Calculated properties

compound	space group	theory	G [GPa]	E [GPa]
KVN₂	No. 15	r2SCAN+rVV10	19	50